According to DFT-r2SCAN, C15 LuRh2 (Fd-3m) has an incompressibility of 179 GPa.
According to DFT-HSE06, B2Br4CdDy3FH8O2 (Pm) (remark: 4f levels left out) has a calculated E_g of 4.64 eV.
According to DFT-r2SCAN, the (100) face of AlBeGa4Ir6 (P21) has a specific surface energy of 1.93 J/m2.
According to DFT-r2SCAN, the (001) surface of Ta2Au6Al (C2/m) has a specific surface energy of 1.09 J/m2.